Computed values

WLaO$_{4}$ in C2/c by GGA-PBEsol => ΔH$_{f}$ -2.75 eV atom⁻¹